DFT results

PET-OMat-S (machine-learned potential) run on Mg6LaHf (space group P4/mmm) (remark: without LO-TO splitting) finished: top optical phonon = 256 cm⁻¹
PET-MAD-S 1.6 (machine-learned potential) run on Zr₂AgAl (space group P4/mmm, tetragonal) finished: shear modulus (Hill average) = 42.09 GPa, Young's modulus (Hill average) = 111.0 GPa, elastic constant C11 = 134.8 GPa, elastic constant C12 = 77.81 GPa, elastic constant C13 = 88.17 GPa, elastic constant C33 = 146.7 GPa
rVV10 run on Ti3Te4 (space group R-3m) finished: density of states within about 0.2 eV of the Fermi level = 1.145 states/eV per atom, spin polarisation near the Fermi level = 71.24 %, shear modulus (Hill average) = 13.55 GPa, Young's modulus (Hill average) = 36.05 GPa, elastic constant C11 = 65.58 GPa, elastic constant C12 = 14.86 GPa
PET-MAD-S 1.6+D3(BJ) (machine-learned potential) run on Na₂PtBr₆ (space group R3̄, rhombohedral) finished: shear modulus (Hill average) = 9.88 GPa, Young's modulus (Hill average) = 25.30 GPa, elastic constant C11 = 36.28 GPa, elastic constant C12 = 13.64 GPa, elastic constant C13 = 12.41 GPa, elastic constant C33 = 25.59 GPa
PET-MAD-S 1.6 (machine-learned potential) run on ScY₄N₅ (space group I4/m, tetragonal) (remark: without LO-TO splitting) finished: top optical phonon = 496 cm⁻¹
DFT-HSE06 run on In3GaSb4 (space group P-43m) (remark: doubtful: the gap is so narrow that the bands may be inverted) finished: mean electron mass = 0.02 electron masses
DFT-PBEsol run on NaKS (space group P4/nmm) finished: mean electron mass = 0.29 electron masses
rev-vdW-DF2 run on Ta₂IrAl₃ (space group P6₃/mmc, hexagonal) finished: volume = 15.3 Å³ per atom
rVV10+SOC run on ZrTi₂NbN₄ (space group P4/mmm, tetragonal) finished: density of states within about 0.2 eV of the Fermi level = 0.425 states/eV per atom
DFT (LDA) run on Ti₄S₃O₃ (space group C2, monoclinic) (remark: doubtful: it includes the strain energy of another functional's geometry) finished: energy of formation = -2.30 eV per atom
MS-PBEl run on KLiCu2Br4 (space group I222) finished: volume = 31.4 Å³ per atom
WC run on BaCuSn₃ (space group I4mm, tetragonal) finished: density of states within about 0.2 eV of the Fermi level = 0.285 states/eV per atom
DFT-HSE06 run on NaCaCO₃F (space group P6̄m2, hexagonal) finished: density = 2.488 g/cm³, mean distance to the nearest neighbour = 1.738 Å, lattice constant a = 5.034 Å, lattice constant c = 4.321 Å, mean distance from the Na site to its 9 nearest neighbours = 2.769 Å
PET-OMat-S (machine-learned potential) run on Ba₄CaTe₅ (space group I4/mmm, tetragonal) finished: bulk modulus = 29 GPa
DFT-r2SCAN run on AcInTe₂ (space group P2₁/m, monoclinic) finished: calculated smallest direct gap = 1.602 eV
r2SCAN+rVV10 run on InTe (space group P6̄m2, hexagonal) (remark: doubtful: it includes the strain energy of another functional's geometry) finished: energy of formation = -0.44 eV per atom [observed: InTe (I4/mcm): formation enthalpy = -17.2 kcal/mol (298 K)]
DFT-PBEsol run on CdRh₂In (space group Fm3̄m, cubic) finished: volume = 16.0 Å³ per atom
LDA (VWN) run on La₂O₂Te (space group P3̄m1, trigonal) finished: hole mass (harmonic mean over directions) = 0.544 m_e
LDA (VWN) run on Sn₃TeS₂Se₃ (space group P3m1, trigonal) finished: density of states within about 0.2 eV of the Fermi level = 0.168 states/eV per atom
DFT-HSE06 run on In₃GaP₂Sb₂ (space group C2, monoclinic) finished: calculated smallest direct gap = 0.841 eV
DFT-r2SCAN run on CaNi₃ZnAl (space group P2/m, monoclinic), uniaxial strain ∥ [100]: -1.5% finished: volume = 14.6 Å³ per atom
DFT-PBEsol run on stannite Cu₂CdGeTe₄ finished: elastic constant C44 = 29.17 GPa, Poisson's ratio (Hill average) = 0.324, longitudinal speed of sound in a polycrystal = 3.658 km/s, transverse speed of sound in a polycrystal = 1.868 km/s, elastic Debye temperature = 205.2 K
DFT-r2SCAN run on Re5Ga (space group Cmmm), +3% biaxial strain in the (100) plane, other dimensions held (remark: without LO-TO splitting) finished: top optical phonon = 186 cm⁻¹
DFT-PBEsol run on BeZnHg₄TeSe₅ (space group Cm, monoclinic) finished: bulk modulus = 54 GPa